Simulation summary

DFT (r2SCAN) gives NiRh12Ir3 (P4/mmm) an abs(m_spin) on Ni (SOC) of 0.91 Bohr magnetons and a total spin magnetic moment with spin-orbit coupling of 2.19 μB per formula unit.

r2SCAN+U predicts that Ce2I3Cl3 (P-6) has an abs(m_spin) on Ce (SOC) of 0.99 Bohr magnetons and a total spin magnetic moment with spin-orbit coupling of 1.98 μB per formula unit.

DFT (r2SCAN) predicts that LaPtO3 (P21/m) has an abs(m_spin) on Pt (SOC) of 0.32 Bohr magnetons, an abs(m_spin) on O (SOC) of 0.13 Bohr magnetons and a total spin magnetic moment with spin-orbit coupling of 0.82 μB per formula unit.

DFT (r2SCAN) gives MnTeSe (F-43m) an abs(m_spin) on Mn (SOC) of 3.41 Bohr magnetons and an abs(m_spin) on Te (SOC) of 0.29 Bohr magnetons.

DFT (r2SCAN) predicts that Hf2TiPd3 (Cmmm) has an abs(m_spin) on Ti (SOC) of 1.17 Bohr magnetons.

r2SCAN+rVV10 gives FeThBr (P-3m1) an abs(m_spin) on Fe (SOC) of 2.21 Bohr magnetons, an abs(m_spin) on Th (SOC) of 0.33 Bohr magnetons and a total spin magnetic moment with spin-orbit coupling of 1.09 μB per formula unit.

DFT (r2SCAN) predicts that CuPtAsO6 (P-31c) has an abs(m_spin) on Cu (SOC) of 0.85 Bohr magnetons, an abs(m_spin) on Pt (SOC) of 0.17 Bohr magnetons and a total spin magnetic moment with spin-orbit coupling of 1.94 μB per formula unit.

DFT (r2SCAN) predicts that NaAu2O4 (I41/a) has an abs(m_spin) on O (SOC) of 0.16 Bohr magnetons and a total spin magnetic moment with spin-orbit coupling of 0.95 μB per formula unit.

r2SCAN+U predicts that Pb2Cu3B4O11 (P2/c) has an abs(m_spin) on Cu (SOC) of 0.70 Bohr magnetons and a total spin magnetic moment with spin-orbit coupling of 1.00 μB per formula unit.

DFT (r2SCAN) predicts that Hf4Fe4Ge7 (I4/mmm) has an abs(m_spin) on Fe (SOC) of 2.24 Bohr magnetons.

DFT (r2SCAN) predicts that ScTaCo4 (F-43m) has an abs(m_spin) on Sc (SOC) of 0.25 Bohr magnetons, an abs(m_spin) on Ta (SOC) of 0.37 Bohr magnetons, an abs(m_spin) on Co (SOC) of 1.39 Bohr magnetons and a total spin magnetic moment with spin-orbit coupling of 4.28 μB per formula unit.

DFT (r2SCAN) predicts that AmRe3O12 (P63/m) has an abs(m_spin) on Am (SOC) of 5.28 Bohr magnetons.

DFT (r2SCAN) gives Rh4Pt5 (I4/mmm) an abs(m_spin) on Rh (SOC) of 0.83 Bohr magnetons, an abs(m_spin) on Pt (SOC) of 0.34 Bohr magnetons and a total spin magnetic moment with spin-orbit coupling of 4.86 μB per formula unit.

DFT (r2SCAN) predicts that Fe4Pt15Cu (P4/mmm) has an abs(m_spin) on Fe (SOC) of 3.58 Bohr magnetons.

r2SCAN+U gives Ag2MnTeO6 (R3) an abs(m_spin) on Mn (SOC) of 2.69 Bohr magnetons and a total spin magnetic moment with spin-orbit coupling of 3.00 μB per formula unit.

r2SCAN+rVV10 predicts that RbAc2US6 (R3) has an abs(m_spin) on U (SOC) of 1.08 Bohr magnetons and a total spin magnetic moment with spin-orbit coupling of 0.93 μB per formula unit.

r2SCAN+rVV10 predicts that CuAu2Br6 (P21/c) has an abs(m_spin) on Cu (SOC) of 0.47 Bohr magnetons.

r2SCAN+rVV10 predicts that Rb2ScUSe4 (P2/m) has an abs(m_spin) on U (SOC) of 2.41 Bohr magnetons and a total spin magnetic moment with spin-orbit coupling of 2.88 μB per formula unit.

r2SCAN+rVV10 predicts that KPbCuCl6 (C2) has an abs(m_spin) on Pb (SOC) of 0.17 Bohr magnetons, an abs(m_spin) on Cu (SOC) of 0.60 Bohr magnetons and an abs(m_spin) on Cl (SOC) of 0.15 Bohr magnetons.

r2SCAN+rVV10 gives neptunocene (C16H16Np) an abs(m_spin) on Np (SOC) of 2.87 Bohr magnetons and a total spin magnetic moment with spin-orbit coupling of 2.88 μB per formula unit.

DFT (r2SCAN) gives YBi2IrO8 (Cmmm) an abs(m_spin) on Ir (SOC) of 0.61 Bohr magnetons.

DFT (r2SCAN) predicts that ScTaFe2 (P4/mmm) has an abs(m_spin) on Fe (SOC) of 1.00 Bohr magnetons.

DFT (r2SCAN) predicts that ThTiAsO (P4/nmm) has an abs(m_spin) on Ti (SOC) of 0.55 Bohr magnetons.

DFT (r2SCAN) predicts that NiPdAu2 (P4/mmm) has an abs(m_spin) on Ni (SOC) of 0.77 Bohr magnetons.